r²SCAN run on low-density amorphous InGaZnO4 (5.24 g/cm³), Zn atom (bonded to 4 O; 2.47 Å from the defect) at interstitial H (charge +1; as a hydroxyl; nearest metals Zn at 2.5 Å, Zn at 2.6 Å, Zn at 2.6 Å, In at 2.7 Å and In at 3.2 Å) (remark: such values missed their lab check; a learned potential made the glass; includes a lasting rearrangement of the glass) finished: C_Q (e²qQ/h) of ⁶⁷Zn = 18.2 MHz, quadrupole asymmetry parameter η = 0.62